{"formula": "PdSe₆Cl₂", "sg": "P2₁/c", "case": "P(Se) (site 1 of 3), substitution level 1/24", "xc": "DD-r²SCANH", "theoretical largest Eg near the Fermi energy [eV]": 1.514, "theoretical energy of the lowest unoccupied state relative to the highest occupied state [eV]": 1.514, "M_tot per cell [μB]": 1, "maximum spin magnetic moment on a single atom [μB]": 0.415}
{"formula": "Y₂ScGe₂", "sg": "P4/mbm", "case": "(101)-oriented surface, 9.1 Å slab", "xc": "DFT-PBEsol", "density of states N(E) averaged over approximately EF ± 0.2 eV [states/eV per atom]": 0.910}
{"formula": "CdHgZn₃Te₅", "sg": "Cm", "xc": "DFT-PBEsol", "volume [Å³ per atom]": 30}
{"formula": "Ca₂MgPd₃Sb₄", "sg": "P4̄m2", "case": "Y(Ca), substitution level 1/8", "xc": "DFT-HSE06", "density of states N(E) averaged over approximately EF ± 0.4 eV [states/eV per atom]": 0.282}
{"formula": "YNiGa", "sg": "Pnma", "case": "V(Ga) (q = 0), 24-site supercell, all Δμ = 0 relative to the elemental phases", "xc": "DFT-PBEsol", "E_form [eV]": 2.4}
{"formula": "Ag4Zn2Al", "sg": "Cmmm", "xc": "DFT (LDA)", "remark": "doubtful", "density of states N(E) averaged over approximately EF ± 0.4 eV [states/eV per atom]": 0.273}
{"formula": "MoCu₃Se₄", "sg": "P4̄3m", "case": "S(Se), substitution level 1/16", "xc": "DFT-r2SCAN", "ΔE_sub [eV]": -0.3}
{"formula": "Ag₆ZnSn₂", "sg": "Immm", "case": "(110)-oriented surface, 11.4 Å slab", "xc": "TM", "density of states N(E) averaged over approximately EF ± 0.2 eV [states/eV per atom]": 0.365}
{"formula": "Mg₆CdZnS₈", "sg": "P4/mmm", "case": "As(S) (next to 6 Mg), substitution level 1/16", "xc": "DD-PBE0", "theoretical energy of the lowest unoccupied state relative to the highest occupied state [eV]": 0.000}
{"formula": "KLa₂TaO₆", "sg": "C2/m", "case": "V(K) (q = 0), 40-atom supercell", "xc": "DFT-r2SCAN", "theoretical largest Eg near the Fermi energy [eV]": 4.369, "theoretical energy of the lowest unoccupied state relative to the highest occupied state [eV]": 0.000}
{"formula": "ferric arsenate (FeAsO₄)", "sg": "P1̄", "case": "Liᵢ (q = 0), 36-atom supercell", "xc": "r²SCAN+rVV10", "theoretical largest Eg near the Fermi energy [eV]": 1.926, "theoretical energy of the lowest unoccupied state relative to the highest occupied state [eV]": 0.000}
{"formula": "SnGe2Si2", "sg": "Imm2", "xc": "DFT-PBEsol", "density of states N(E) averaged over approximately EF ± 0.4 eV [states/eV per atom]": 0.062}
{"formula": "MnRhCoGa", "sg": "F4̄3m", "xc": "MACE-MPA-0 (machine-learned potential)", "Hill-averaged shear modulus GH [GPa]": 79.50, "Young's modulus (Voigt–Reuss–Hill average) [GPa]": 208.4, "C11 [GPa]": 239.3, "C12 [GPa]": 155.5, "C44 [GPa]": 121.9, "polycrystalline Poisson's ratio ν (Hill average)": 0.311}
{"formula": "Cs2BaI4", "sg": "C2/m", "case": "(010) surface, 10.2 Å film", "xc": "DFT-r2SCAN", "⟨dNN⟩ [Å]": 3.485, "separation of the film's two opposite outermost atomic planes [Å]": 8.037, "minimum nearest-neighbour distance [Å]": 3.297}
{"formula": "CaPt₃PdB", "sg": "P6/mmm", "case": "In(Pd), substitution level 1/6", "xc": "DFT-r2SCAN", "a [Å]": 5.481, "lattice constant c [Å]": 7.553, "average of the 6 shortest interatomic distances from the doping site [Å]": 2.820, "ΔV_atom/V_atom [%]": 1.110}
{"formula": "AgNbSe₃", "sg": "Cmcm", "xc": "DFT-r2SCAN", "volume [Å³ per atom]": 21}
{"formula": "PtAuCuIn", "sg": "I-4m2", "case": "Mn substituting for Pt, 1 in 8", "xc": "DFT (LDA)", "remark": "doubtful: it includes the strain energy of another functional's geometry", "ΔE_sub [eV]": 1.6}
{"formula": "Sc2Pd4ZnIn", "sg": "R-3m", "case": "(10-10) surface, 6.5 Å film", "xc": "GAM", "E_vac − EF [eV]": 3.6}
{"formula": "GaBAs2", "sg": "I-42d", "case": "Si substituting for Ga, 1 in 16", "xc": "DFT-HSE06", "theoretical largest Eg near the Fermi energy [eV]": 1.269, "theoretical energy of the lowest unoccupied state relative to the highest occupied state [eV]": 0.000}
{"formula": "ZrV2Ga4", "sg": "I4/mmm", "case": "(101) surface, 12.0 Å film", "xc": "HSE12s", "density of states N(E) averaged over approximately EF ± 0.2 eV [states/eV per atom]": 0.362}
{"formula": "antiperovskite MgCo₃C", "case": "Pb(Mg), substitution level 1/8", "xc": "DFT-PBEsol", "remark": "doubtful", "density of states N(E) averaged over approximately EF ± 0.4 eV [states/eV per atom]": 0.882, "M_tot per cell [μB]": 6.144}
{"formula": "Ba₂ZnO₃", "sg": "C2/c", "case": "Co(Zn), substitution level 1/4", "xc": "DFT-PBEsol", "M_tot per cell [μB]": 3, "maximum spin magnetic moment on a single atom [μB]": 2.234}
{"formula": "Cr₅Fe₃", "sg": "Cmmm", "case": "(010)-oriented surface, 7.9 Å slab", "xc": "DFT-PBEsol", "remark": "doubtful: the cells may be in different spin or electronic states, so their differences needn't come from the stated change", "total magnetic moment per atom [Bohr magnetons per atom]": 0.8}
{"formula": "Ge13Si", "sg": "R3", "xc": "GFN1-xTB (tight binding)", "Hill-averaged shear modulus GH [GPa]": 32.27, "Young's modulus (Voigt–Reuss–Hill average) [GPa]": 83.60, "C11 [GPa]": 114.5, "C12 [GPa]": 46.98, "C13 [GPa]": 42.81}
{"formula": "HfCuZn", "sg": "P6̄2m", "case": "(101̄0)-oriented surface, 5.8 Å slab", "xc": "r²SCAN+SOC", "E_vac − EF [eV]": 3.9}
{"formula": "MnFe₂F₈", "sg": "I4̄2m", "case": "(110)-oriented surface, 10.0 Å slab", "xc": "WC", "remark": "not the ground state; doubtful: it includes the strain energy of another functional's geometry", "surface energy γ [J/m^2]": 0.5}
{"formula": "CrGaSe₃", "sg": "Cmc2₁", "case": "nanosheet, 1L nanosheet", "xc": "rVV10", "formation energy [eV atom⁻¹]": -0.5}
{"formula": "Li₂MnTeO₆", "sg": "C2", "case": "V(O) (q = 0) (site 2 of 3), 30-atom supercell", "xc": "DFT-PBEsol", "theoretical largest Eg near the Fermi energy [eV]": 1.019, "theoretical energy of the lowest unoccupied state relative to the highest occupied state [eV]": 1.019}
{"formula": "YCuOSe", "sg": "P4/nmm", "case": "(100) surface, 7.7 Å film", "xc": "DFT-PBEsol", "conduction band minimum below the vacuum level [eV]": 2.6}
{"formula": "beta-tellurium trioxide", "case": "(101̄0)-oriented surface, 7.2 Å slab", "xc": "r²SCAN+D4", "surface energy γ [J/m^2]": 1.7}
{"formula": "chalcopyrite zinc silicon phosphide", "case": "Pt(Zn), 25% Pt substitution", "xc": "DFT-r2SCAN", "theoretical largest Eg near the Fermi energy [eV]": 0.806, "theoretical energy of the lowest unoccupied state relative to the highest occupied state [eV]": 0.000, "measured": "undoped ZnSiP2 (chalcopyrite, I-42d): band gap = 2.07 eV (pseudodirect)"}
{"formula": "Ga₂PBi", "sg": "I4̄2d", "case": "V(Bi) (q = 0), 32-site supercell, all Δμ = 0 relative to the elemental phases", "xc": "r²SCAN+D3(BJ)-ATM+SOC", "remark": "doubtful: it includes the strain energy of another functional's geometry", "E_form [eV]": 2.7}